{"compound": "diamond (C)", "system": "(110)-oriented surface, 13.8-Å-thick slab passivated with hydrogen", "method": "vdW-DF2", "electron affinity [eV]": 0.8}